Crystal & Space group & Method & Remark & ΔH$_{f}$ [eV atom⁻¹] \\
\hline
Ir3Pb4 & R-3m & MACE-MPA-0 (machine-learned potential) & - & 0.2 \\
tetragonal Ag$_{3}$Ba$_{2}$Se$_{2}$S$_{2}$ & #139 & DFT (r2SCAN) & - & -1.1 \\
cubic Mn$_{7}$Ge & #225 & hybrid DFT (HSE06) & doubtful: it includes the strain energy of another functional's geometry & 0.2 \\
rhombohedral Co$_{8}$Zr$_{3}$Sc & #160 & MACE-MPA-0 (machine-learned potential) & - & -0.3 \\
BaLa2Nb2O9 & I4/mmm & r²SCAN+D3(BJ) & - & -3.4 \\
L12 SnPd$_{3}$ & - & DFT-LDA & - & -0.6 \\
monoclinic BiTl$_{2}$O$_{5}$ & #15 & AM05 & doubtful: it includes the strain energy of another functional's geometry & -0.7 \\
tetragonal GaLiCo$_{4}$Ge$_{2}$ & #123 & PET-OMat-S (machine-learned potential) & - & -0.2 \\